Computed values

Calculations on electrons in Sr6HfO8 (space group Fm-3m) with r2SCAN + SOC yield a maximum S²σ/τ at 300 K for abs(S) ≥ 100 μV/K of 2.9 ×10¹⁰ W/(m K² s) and a maximum S²σ/τ at 600 K for abs(S) ≥ 100 μV/K of 24 ×10¹⁰ W/(m K² s).